TASK run on Be2GeSiN4 (I-42m, #121) finished: theoretical band gap = 4.5 eV
DFT-r2SCAN run on ZnY2SbBr (R-3m, #166) finished: formation energy = -1.3 eV/atom
r2SCAN+U run on La2Ti2O7 (P21) finished: formation energy = -3.7 eV/atom
r2SCAN0 run on Li2BaSiS4 (I-42m) finished: volume = 22 Å³/atom
r2SCAN+rVV10 run on SnCa2ON2 (P-3m1, #164) finished: shear modulus = 98 GPa, Young's modulus = 241 GPa
DFT-r2SCAN run on Ti9C2O4 (P-3c1) finished: share of the equilibrium shape on {0001} = 8 %
DFT-r2SCAN run on BiScO3 (C2/c) (remark: without LO-TO splitting) finished: highest zone-center phonon = 662 cm-1
r2SCAN+rVV10 run on InHg2LiS4 (I-4, #82) finished: density = 5.67 g/cm³, energy above competing phases = 23 meV/atom, cohesive energy = 2.92 eV/atom
DFT-r2SCAN run on PdNi (R-3m, #166) finished: magnetic moment = 0.6 μB/atom
r2SCAN+rVV10 run on HfSe2Cl2 (C2/m, #12) finished: magnetic moment = 0.0 μB/atom
r2SCAN+rVV10 run on Zn3CdTe4 (I-42m, #121) finished: bulk modulus = 50 GPa
RPBE run on (100) PdMgTe surface (F-43m, #216) finished: adsorption energy of H by RPBE = 0.46 eV
r2SCAN+U run on Ca14Ti13H2O39 (Pm), neutral Ti vacancy finished: change of the net moment by a vacancy = 0.00 μB
vdW-DF-cx run on Er3O3SeCl (R-3m, #166) finished: exfoliation energy = 14.4 meV/Å²
r2SCAN+U run on HfMnO3 (R-3, #148) finished: shear modulus = 58 GPa, Young's modulus = 156 GPa
DFT-r2SCAN run on Ni2Pd2Pt (R-3m) finished: bulk modulus = 196 GPa
r2SCAN+U run on TiGe2V2O10 (P42/mnm, #136) finished: theoretical least direct gap = 1.22 eV
r2SCAN+rVV10 run on IrSnTe (P21/c, #14), neutral Sn vacancy (V_Sn), Sn-rich regime finished: formation energy = 3.7 eV
DFT-r2SCAN run on AlPd6Ta (P4/mmm, #123) finished: density = 11.83 g/cm³, energy above competing phases = -9 meV/atom, cohesive energy = 5.11 eV/atom, states at Fermi level = 0.13 per eV per atom
DFT-r2SCAN run on Ni2Si (P-62m, #189) finished: formation energy = -0.5 eV/atom [expt.: Ni2Si (Pnma): formation enthalpy -33.6 kcal/mol, or -0.486 eV/atom (298 K)]
r2SCAN+rVV10 run on P2O3 (P21, #4) finished: density = 2.51 g/cm³, energy above competing phases = 57 meV/atom, cohesive energy = 4.89 eV/atom [expt.: P2O3 (monoclinic, P21/m): density 2.135 g/cm³; P4O6 (P21/m): cohesive energy 4393.7 kJ/mol, or 4.5538 eV per atom (enthalpy of atomisation at 298.15 K)]
DFT-r2SCAN run on (11-21) NbAl3Ca3Si2O14 surface (P321, #150) finished: surface energy = 1.2 J/m2
DFT-r2SCAN run on (021) AlNi2Si surface (P21, #4), without spin polarization finished: surface energy = 1.6 J/m2
DFT-r2SCAN run on PtCd4 (Im-3m) finished: volume = 24 Å³/atom